Simulation summary

Ta segregant at the Σ3 (111)[1-10] STGB in bcc W, 1 solute atom per 0.70 nm²
functional: RPBE
remark: the same calculation in r2SCAN missed its lab check
E_seg,min (from a bulk W substitutional site, negative if bound): -0.19 eV